First-principles data

According to ωB97M-V//ωB97X-D3(BJ), the dissociation of AlH(OSiH3) into Al(OSiH3) and H in the gas phase (remark: not checked against measurements) has a bond dissociation energy at 0 K of 1.27 eV. At the r2SCAN-D4//ωB97X-D3(BJ) level, the dissociation of BHF into BF and H in the gas phase (remark: not checked against measurements) shows a bond dissociation energy at 0 K of 2.37 eV. According to PBE0-D3(BJ)//ωB97X-D3(BJ), the removal of one fluorine atom from a free CF3CH=CHCF3 molecule to leave CF3CHCHCF2 (parent molecule: (E)-1,1,1,4,4,4-hexafluoro-2-butene) (remark: not checked against measurements) has a bond dissociation energy at 0 K of 4.55 eV. At the ωB97M-V//ωB97X-D3(BJ) level, the gas-phase dissociation Ni(CO)(N2) → Ni(CO) + N2 (remark: not checked against measurements) shows a bond dissociation energy at 0 K of 1.02 eV. At the CCSD(T)//ωB97X-D3(BJ) level, the gas-phase dissociation InMe(NMe3) → InMe + NMe3 (remark: not checked against measurements) shows a bond dissociation energy at 0 K of 0.51 eV. At the ωB97M-V//ωB97X-D3(BJ) level, the dissociation of RuF2(OH) into RuF(OH) and F in the gas phase (remark: not checked against measurements) shows a bond dissociation energy at 0 K of 3.52 eV. According to ωB97M-V//ωB97X-D3(BJ), the gas-phase dissociation HfCp2(NH2)2 → HfCp(NH2)2 + Cp (remark: not checked against measurements) has a bond dissociation energy at 0 K of 4.03 eV. At the PBE0-D3(BJ)//ωB97X-D3(BJ) level, the dissociation of AsOBr into AsO and Br in the gas phase (remark: not checked against measurements) shows a bond dissociation energy at 0 K of 2.94 eV.